DFT results

gaseous Te(SiMe3)2, name: bis(trimethylsilyl)tellurium by r2SCAN-D4//ωB97X-D3(BJ) (remark: not checked against measurements; the ion is at best metastable) => adiabatic electron affinity (AEA) -0.19 eV, VDE (anion) 1.42 eV
gaseous OiPr, name: isopropoxyl radical by ωB97M-V//ωB97X-D3(BJ) => adiabatic electron affinity (AEA) 1.72 eV
gaseous Si(SiH3)F3, name: trifluoro(silyl)silane by ωB97M-V//ωB97X-D3(BJ) (remark: not checked against measurements; the ion is at best metastable) => adiabatic electron affinity (AEA) -0.02 eV, VDE (anion) 1.40 eV
gaseous Ti(NMe2)2, name: bis(dimethylamido)titanium by B2GP-PLYP-D3(BJ)//ωB97X-D3(BJ) (remark: not checked against measurements; spin-contaminated) => adiabatic electron affinity (AEA) 0.18 eV, VDE (anion) 0.21 eV
gaseous SeOF4, name: tetrafluorooxoselenium by r2SCAN-D4//ωB97X-D3(BJ) (remark: this method's mean absolute error is over its lab check's limit) => adiabatic electron affinity (AEA) 3.89 eV
gaseous CF3CO, name: trifluoroacetyl radical by r2SCAN-D4//ωB97X-D3(BJ) (remark: this method's mean absolute error is over its lab check's limit) => adiabatic electron affinity (AEA) 1.35 eV
gaseous TaF4(C2H4), name: (ethylene)tetrafluorotantalum by ωB97M-V//ωB97X-D3(BJ) (remark: not checked against measurements) => adiabatic electron affinity (AEA) 2.69 eV
gaseous pyridazine by B2GP-PLYP-D3(BJ)//ωB97X-D3(BJ) (remark: more diffuse functions might bind the anion more; the ion is at best metastable; a dipole-bound anion wouldn't show in this basis) => adiabatic electron affinity (AEA) -0.13 eV
gaseous VBr, name: vanadium monobromide by r2SCAN-D4//ωB97X-D3(BJ) (remark: not checked against measurements; a ground state's spin is unsure) => adiabatic electron affinity (AEA) 0.91 eV, VDE (anion) 0.98 eV
gaseous Zn(Me-amd)2, name: bis(N,N'-dimethylacetamidinato)zinc by B2GP-PLYP-D3(BJ)//ωB97X-D3(BJ) (remark: not checked against measurements; the ion is at best metastable) => adiabatic electron affinity (AEA) for forming the rearranged anion -0.44 eV, anion vertical detachment energy (after anion rearrangement) 1.28 eV
gaseous AuF2, name: gold difluoride by CCSD(T)//ωB97X-D3(BJ) (remark: not checked against measurements; includes a large, rough spin-orbit shift) => adiabatic electron affinity (AEA) 4.48 eV
gaseous GaH2(NHtBu), name: (tert-butylamido)dihydridogallium by ωB97M-V//ωB97X-D3(BJ) (remark: not checked against measurements; the ion is at best metastable) => adiabatic electron affinity (AEA) -0.09 eV, VDE (anion) 0.71 eV